According to phonons at Γ and the response to a field (r2SCAN), Te5Se [P2/c, no. 13] (temperature: 300, bands: hse06, carriers: holes, doping: 19) has a static permittivity, as AMSET was given it of 14.4 and a polar phonon's effective energy of 9 meV.
At the phonons at Γ and the response to a field (r2SCAN+rVV10) level, KNa3InGa3BiSb15 [Pm, no. 6] (temperature: 600, bands: hse06, carriers: electrons, doping: 19) shows a static permittivity, as AMSET was given it of 17.9 and a polar phonon's effective energy of 13 meV.
According to phonons at Γ and the response to a field (r2SCAN), CuAu3Ga2Al2Te8 [P2] has a static permittivity, as AMSET was given it of 15.2 and a polar phonon's effective energy of 14 meV.
According to phonons at Γ and the response to a field (r2SCAN+rVV10), PbI2 (lead(II) iodide) [P63/mmc, no. 194] (temperature: 600, bands: hse06, carriers: holes, doping: 19) has a static permittivity, as AMSET was given it of 11.0 and a polar phonon's effective energy of 14 meV.
According to phonons at Γ and the response to a field (r2SCAN+rVV10), Ba4As2Se [I-42d, no. 122] (temperature: 600, bands: hse06, carriers: holes, doping: 19) has a static permittivity, as AMSET was given it of 20.5 and a polar phonon's effective energy of 19 meV.
According to phonons at Γ and the response to a field (r2SCAN+rVV10), LaAsSe [Pnma, no. 62] (temperature: 600, bands: hse06, carriers: electrons, doping: 19) has a static permittivity, as AMSET was given it of 17.8 and a polar phonon's effective energy of 22 meV.
At the phonons at Γ and the response to a field (r2SCAN) level, CaSnN2 [Fd-3m, no. 227] (temperature: 600, bands: hse06, carriers: holes, doping: 19) shows a static permittivity, as AMSET was given it of 21.1 and a polar phonon's effective energy of 73 meV.
According to phonons at Γ and the response to a field (r2SCAN+rVV10), Au3TaTe4 [P-43m, no. 215] (temperature: 900, carriers: electrons, doping: 19) has a static permittivity, as AMSET was given it of 10.6 and a polar phonon's effective energy of 9 meV.